When the aqueous cleavage of the In-O bond of [In(OH)3-OSi(OH)3]⁻ (a cluster model of a silicate of In) by HF (3 further explicit waters, etchant at 1 mol/L, a path on which the metal first binds the new group) is calculated with r²SCAN-D4/SMD//B3LYP-D4 (remark: this method missed its lab check; includes the metal's uptake of water; the metal may hold too few waters; forms with a further bridge, which can be much lower, were left out), the Gibbs energy of activation Δ‡G for TS1 measured from the isolated reactants (formation of the In-F bond, 25 °C) is -25.7 kJ mol⁻¹, the Gibbs free energy change from the isolated reactants to the second transition state (involving 2 H transfers) at 25 °C is -31.8 kJ mol⁻¹ and the G_rel of the 3rd TS (In-O bond-breaking step, T = 25 °C, zero at isolated reactants) is -24.2 kJ mol⁻¹.